First-principles data

With PBEsol, we obtain for HfTaNb2N4 [P2/m] a density of states within about 0.2 eV of the Fermi energy of 0.392 states/eV per atom.

Calculations on In3P2As [#119] with PET-OMAD-S (machine-learned potential) yield a bulk modulus B0 of 61 GPa.

Calculations on ordered Hf0.25Zr0.75S2 [#1] (uniaxially strained by -2.4% along [100]) with HSE06@PBE yield a theoretical smallest valence-to-conduction band gap at the same k-point of 1.963 eV.

Calculations on ordered Sn0.125Ge0.875S0.25Se0.75 [#6] with PBEsol yield a mh* (harmonic average over directions) of 0.490 m0.

With WC, we obtain for a 2D form of BiAsSeTe2 a theoretical smallest valence-to-conduction band gap at the same k-point of 0.929 eV.

When ZnS (P63mc) is measured, the band gap is 3.91 eV (2H, 2 K, gap at Gamma). Calculations on 2H-ZnS (wurtzite-type initial configuration) with LDA yield a theoretical smallest valence-to-conduction band gap at the same k-point of 1.960 eV.

With vdW-DF-cx, we obtain for Zr2CN [#123] (uniaxially strained by +2.25% along [100]) (remark: without LO-TO splitting) a maximum zone-center phonon frequency (no LO-TO splitting) of 527 cm-1.

Calculations on a 2D form of ReWS3Se with PBE (remark: doubtful) yield a work function Φ of 4.5 eV.

Calculations on NbVO5 [#8] (-3.6% isotropic strain within the (001) plane) with PET-MAD-S 1.6 (machine-learned potential) yield a ΔE vs. the undeformed cell of 28.68 meV per atom and a mean in-plane normal stress in the tension-positive convention of -8.750 GPa.

Calculations on ZnSiAs2 [#160] with PBEsol yield a density of states within about 0.2 eV of the Fermi energy of 0.158 states/eV per atom and an average electron speed at the Fermi level of 4.288 10⁵ m/s.

Calculations on Th2Si [#140] with r²SCAN+SOC yield a formation energy of -0.6 eV/atom.

With LDA, we obtain for Fe3Co4 [R-3m] (+2.4% uniaxial strain along [11-20]) a c lattice constant of 40.80 Å, a ρ_calc of 9.851 g/cm3, an average nearest-neighbour interatomic distance of 2.373 Å, a shortest center-to-vertex distance in the Fe coordination polyhedron of 2.364 Å, a d_max from Fe to its first coordination shell of 2.440 Å and an average transverse strain of -0.525 %.

With PET-OMat-S+D3(BJ) (machine-learned potential), we obtain for AlBNAs [#187] (uniaxially strained by +1% along [11-20]) a mean atomic volume of 15 Å^3/atom.

With r²SCAN, we obtain for ordered Zr0.25Ti0.75Re2 [#156] a mean atomic volume of 16 Å^3/atom.

Calculations on CoIr2Si6 [#139] with LDA (VWN) yield a density of states within about 0.2 eV of the Fermi energy of 0.349 states/eV per atom.

Calculations on Ge2V2Te5 [#164] with RPBE (remark: doubtful: it includes the strain energy of another functional's geometry) yield a formation energy of -0.1 eV/atom.